Simulation summary

[HSE06+D3] SmI₃·9H₂O (Pmmn) (remark: 4f levels left out): calculated band gap = 5.4 eV
[r2SCAN] Li2Ca2Si5O13 (P-1): calculated band gap = 5.6 eV
[HSE06] CuZn₂AlTe₄ (I4̄): calculated band gap = 2.0 eV
[evGW0] As₂S₅ (Fdd2): calculated band gap = 3.9 eV; vs measured: As2S5 (amorphous): optical gap = 2.2 eV (optical absorption edge)
[vdW-DF-cx] Tb₂MgNi₂ (P4/mbm) (remark: 4f levels left out): calculated band gap = 0.0 eV
[HSE06] orthorhombic LaInO3 (Pnma): calculated band gap = 4.3 eV
[HSE06] 4H-SiC: calculated band gap = 3.1 eV; vs measured: band gap = 3.26 eV (4H, below 5 K)
[DD-r²SCANH with spin-orbit coupling] CuGaI₄ (P4̄2c): calculated band gap = 3.1 eV
[HSE06] cubic KClO₄: calculated band gap = 7.1 eV; vs measured: KClO4 (Pnma): band gap = 6.0 eV (approximate value)
[HSE06 with spin-orbit coupling] K₂LiBO₃ (C2): calculated band gap = 5.5 eV
[HSE06] HgBeS₂ (I4̄2d): calculated band gap = 2.5 eV
[HSE06] Y₂MoO₃(SeO₃)₃ (P1̄): calculated band gap = 4.2 eV